Within SevenNet-0 (machine-learned potential), a Sc-for-Al substitution in rhombohedral perovskite LaAlO3 (1 in 8) is found to have a substitution energy of -0.70 eV.
Within BLYP, a Hf-for-Ti substitution in orthorhombic La1 Li1 O6 Ti2 (Pmm2, no. 25) (1 in 8) (remark: doubtful: it includes the strain energy of another functional's geometry) is found to have a substitution energy of -0.83 eV.
Within DFT (PBE), a Bi-for-Te substitution (site 1 of 2) in trigonal ordered W0.25Mo0.75Se1.5Te0.5 (P3m1, no. 156) (1 in 6) (remark: doubtful: it includes the strain energy of another functional's geometry) is found to have a substitution energy of 1.31 eV.
Within DFT (PBE), a B-for-N substitution in orthorhombic C3 Hf4 N1 (Cmmm, no. 65) (1 in 4) (remark: doubtful: it includes the strain energy of another functional's geometry) is found to have a substitution energy of 2.90 eV.